Calculated properties

crystal; system; theory; remark; log10 of the site-normalized backward rate constant in s⁻¹ at unit coverages, 300 °C
the reaction O3* → O2* + O* on Ru(10-15) precovered with 2.4 Me-amd per nm²; 1.69 nm² cell, Me-amd: N,N'-dimethylacetamidinate; harmonic transition-state theory on r2SCAN+rVV10//rev-vdW-DF2; "the same calculation in rev-vdW-DF2 missed its lab check on clean surfaces' barriers; an adsorbed state may be short-lived; it may split as it lands; no saddle, as the path falls straight to the products; may be too fast, as any rise to the separated fragments isn't counted; a reactant or product has no intact minimum"; -16.1